Calculated properties

Q: What does r2SCAN give for HoZn5 (P63/mmc)?
A: The mean atoms-in-molecules (AIM) basin volume for Ho is 17.2 Å3 and the mean atoms-in-molecules (AIM) basin volume for Zn is 16.3 Å3.

Q: What does r2SCAN give for monoclinic Zr₂RhGe₂ (C2/m)?
A: The mean atoms-in-molecules (AIM) basin volume for Zr is 15.3 Å3, the mean atoms-in-molecules (AIM) basin volume for Rh is 19.3 Å3 and the mean atoms-in-molecules (AIM) basin volume for Ge is 19.4 Å3.

Task: estimate the r²SCAN+rVV10 result for orthorhombic Ba₂TeS (Pmmn).
Answer: mean atoms-in-molecules (AIM) basin volume for Ba 28.9 Å3, mean atoms-in-molecules (AIM) basin volume for Te 53.0 Å3 and mean atoms-in-molecules (AIM) basin volume for S 40.3 Å3

Task: estimate the r2SCAN result for D022 TaPd3 (I4/mmm).
Answer: mean atoms-in-molecules (AIM) basin volume for Ta 13.1 Å3 and mean atoms-in-molecules (AIM) basin volume for Pd 15.9 Å3

Task: estimate the r2SCAN result for tetragonal Ti₃Ni₄Ga (P4/mmm).
Answer: mean atoms-in-molecules (AIM) basin volume for Ti 9.7 Å3, mean atoms-in-molecules (AIM) basin volume for Ni 15.1 Å3 and mean atoms-in-molecules (AIM) basin volume for Ga 14.2 Å3

Q: What does r2SCAN give for SrIr2In9 (P6/mmm)?
A: The mean atoms-in-molecules (AIM) basin volume for Sr is 24.2 Å3, the mean atoms-in-molecules (AIM) basin volume for Ir is 23.3 Å3 and the mean atoms-in-molecules (AIM) basin volume for In is 24.8 Å3.

Q: What does r²SCAN+rVV10 give for orthorhombic Ba₄PbBr₁₀ (Immm)?
A: The mean atoms-in-molecules (AIM) basin volume for Ba is 27.5 Å3, the mean atoms-in-molecules (AIM) basin volume for Pb is 25.6 Å3 and the mean atoms-in-molecules (AIM) basin volume for Br is 38.9 Å3.

Task: estimate the r2SCAN result for orthorhombic RhIr₂Zn₈ (Immm).
Answer: mean atoms-in-molecules (AIM) basin volume for Rh 17.6 Å3, mean atoms-in-molecules (AIM) basin volume for Ir 20.3 Å3 and mean atoms-in-molecules (AIM) basin volume for Zn 12.1 Å3

Task: estimate the r²SCAN+rVV10 result for rhombohedral SrCaRhSi (R3m).
Answer: mean atoms-in-molecules (AIM) basin volume for Sr 30.8 Å3, mean atoms-in-molecules (AIM) basin volume for Ca 31.8 Å3, mean atoms-in-molecules (AIM) basin volume for Rh 31.7 Å3 and mean atoms-in-molecules (AIM) basin volume for Si 22.6 Å3

Q: What does r²SCAN+U give for CaVAs2O7 (P21/c)?
A: The mean atoms-in-molecules (AIM) basin volume for Ca is 12.7 Å3, the mean atoms-in-molecules (AIM) basin volume for V is 8.0 Å3, the mean atoms-in-molecules (AIM) basin volume for As is 12.3 Å3 and the mean atoms-in-molecules (AIM) basin volume for O is 15.4 Å3.

Q: What does r2SCAN give for rhombohedral LaGaO₃?
A: The mean atoms-in-molecules (AIM) basin volume for La is 17.3 Å3, the mean atoms-in-molecules (AIM) basin volume for Ga is 6.6 Å3 and the mean atoms-in-molecules (AIM) basin volume for O is 11.7 Å3.

Task: estimate the r²SCAN+U result for monoclinic NiSn(PO₄)₂ (P2₁/m).
Answer: mean atoms-in-molecules (AIM) basin volume for Ni 9.3 Å3, mean atoms-in-molecules (AIM) basin volume for Sn 10.0 Å3, mean atoms-in-molecules (AIM) basin volume for P 2.8 Å3 and mean atoms-in-molecules (AIM) basin volume for O 14.3 Å3

Task: estimate the r2SCAN result for Mg2Ag6Al (P42/mnm).
Answer: mean atoms-in-molecules (AIM) basin volume for Mg 5.9 Å3, mean atoms-in-molecules (AIM) basin volume for Ag 21.7 Å3 and mean atoms-in-molecules (AIM) basin volume for Al 11.9 Å3

Q: What does r2SCAN give for tetragonal HfZrCuZn (P4mm)?
A: The mean atoms-in-molecules (AIM) basin volume for Hf is 15.7 Å3, the mean atoms-in-molecules (AIM) basin volume for Zr is 16.6 Å3, the mean atoms-in-molecules (AIM) basin volume for Cu is 18.5 Å3 and the mean atoms-in-molecules (AIM) basin volume for Zn is 19.4 Å3.

Q: What does r2SCAN give for cubic Al₆Am₄PoO₁₂ (I4̄3m)?
A: The mean atoms-in-molecules (AIM) basin volume for Al is 3.5 Å3, the mean atoms-in-molecules (AIM) basin volume for Am is 26.0 Å3, the mean atoms-in-molecules (AIM) basin volume for Po is 66.1 Å3 and the mean atoms-in-molecules (AIM) basin volume for O is 18.5 Å3.

Q: What does r2SCAN give for monoclinic SrCa₃Ti₄O₁₂ (Pm)?
A: The mean atoms-in-molecules (AIM) basin volume for Sr is 14.8 Å3, the mean atoms-in-molecules (AIM) basin volume for Ca is 11.5 Å3, the mean atoms-in-molecules (AIM) basin volume for Ti is 6.7 Å3 and the mean atoms-in-molecules (AIM) basin volume for O is 12.6 Å3.